Computed values

Crystal & Method & Relative energy (starting structure = 0) [eV] \\
\hline
Si(001) + 1 B + 4 Cl (structure 346267) & PBEsol & -0.30 \\